At the r2SCAN shifted to the HSE06 gap level, CaTcF6 (space group R-3, rhombohedral) shows a threshold energy for direct absorption of 1 per micrometer of 4.58 eV, a calculated absorption threshold measured from the band-gap energy of 0.04 eV, a threshold energy for direct absorption of 10 per micrometer of 7.64 eV, a direct absorption coefficient at 589 nm of 0.00 per μm and a theoretical maximum power conversion efficiency of a 0.5 μm thick solar cell from direct absorption of 0.0 %.
According to r2SCAN, KSb4F13 (space group I-4) has a me* (∥ ab) of 2.4 m_e and a me*[001] of 1.5 m_e.
According to r2SCAN, Ca2Ni3ZnAs4 (space group P-4m2) has a L* of 63, a CIE a* of 5, a CIELAB b* of -7 and a CIE 1976 a,b chroma of 9.
At the r2SCAN level, La3Zn2Sn2 (space group Immm) shows a formation energy per atom of -0.73 eV atom⁻¹.